First-principles data

With r2SCAN meta-GGA, we obtain for BaSr2Ca2Mg (space group I-4m2) a mass per unit volume of 2.450 g/cc, a ⟨dNN⟩ of 3.842 Å, a length of lattice vector a of 5.977 Å, a unit-cell edge length c of 31.64 Å, an average nearest-neighbor distance around Ca (CN = 13) of 4.109 Å and an average nearest-neighbor distance around Sr (CN = 13) of 4.108 Å.

With r2SCAN meta-GGA, we obtain for tetragonal Mn₂Rh₂BiSb (space group P4̄m2, #115) a mass per unit volume of 9.104 g/cc, a ⟨dNN⟩ of 2.662 Å, an average nearest-neighbor distance around Sb (CN = 4) of 2.633 Å and an average nearest-neighbor distance around Bi (CN = 4) of 2.718 Å.

Calculations on monoclinic Ga₂B₂N₃As (space group Cm, #8) with r2SCAN meta-GGA yield a mass per unit volume of 5.458 g/cc, a ⟨dNN⟩ of 1.743 Å, a length of lattice vector a of 11.46 Å, a lattice constant b of 3.092 Å, a unit-cell edge length c of 5.397 Å and a lattice parameter β (conventional cell) of 117.9 °.

With DFT (PBEsol), we obtain for NbCoPd (space group Imm2) a mass per unit volume of 10.12 g/cc, a ⟨dNN⟩ of 2.571 Å, an average nearest-neighbor distance around Pd (CN = 12) of 2.770 Å and an average nearest-neighbor distance around Co (CN = 12) of 2.732 Å.

Calculations on rhombohedral Cd₃MnSe₄ (space group R3m, #160) with HSE06 hybrid DFT (remark: not the ground state) yield a mass per unit volume of 5.196 g/cc, a ⟨dNN⟩ of 2.624 Å, a length of lattice vector a of 4.314 Å, a unit-cell edge length c of 42.13 Å and a mean distance between the manganese site and the 4 closest atoms of 2.594 Å.

With r2SCAN meta-GGA, we obtain for Sn4SiGe5 (space group Cm) a mass per unit volume of 5.313 g/cc, a ⟨dNN⟩ of 2.527 Å, a length of lattice vector a of 21.96 Å, a lattice constant b of 4.246 Å, a unit-cell edge length c of 6.029 Å and a lattice parameter β (conventional cell) of 105.7 °.

With r2SCAN meta-GGA, we obtain for rhombohedral PtPbF₆ (space group R3̄, #148) a mass per unit volume of 6.805 g/cc, a ⟨dNN⟩ of 2.010 Å, a unit-cell edge length c of 15.40 Å and a mean distance between the platinum site and the 6 closest atoms of 1.944 Å. When PtPbF6 (BaGeF6 type, R-3m) is measured, the density is 7.98 g/cm³ (powder).

Calculations on tetragonal LaYAgAl (space group P4mm, #99) with r2SCAN meta-GGA yield a mass per unit volume of 5.878 g/cc, a ⟨dNN⟩ of 3.135 Å, a length of lattice vector a of 3.626 Å, a unit-cell edge length c of 7.794 Å and a mean distance between the aluminum site and the 13 closest atoms of 3.362 Å.